First-principles data

AgCu5 (P-62m, No. 189), in the AgZn5 lattice | PBEsol | DOS near EF (about ±0.2 eV): 0.334 states/eV per atom
MnFe2Co3 (P4/mmm) | LDA | DOS near EF (about ±0.2 eV): 0.836 states/eV per atom | spin polarization around the Fermi energy: -0.65 % | maximum local spin moment: 2.874 Bohr magnetons